Calculated properties

| compound | system | theory | remark | average initial-state O 1s core-level binding energy shift relative to the same atoms in the defect-free structure [eV] |
|---|---|---|---|---|
| amorphous InGaZnO4 of low density (4.75 g/cm³) | 11 O atoms (those within 4 Å of the defect) at an O vacancy holding two H (charge 0; as two H on metals; the missing O was bonded to 1 Ga and 2 Zn; nearest metals Ga at 1.8 Å, Zn at 2.0 Å, Zn at 2.8 Å, In at 2.9 Å and Ga at 3.7 Å) | DFT-r2SCAN | not checked against measurements; a learned potential made the glass | -0.13 |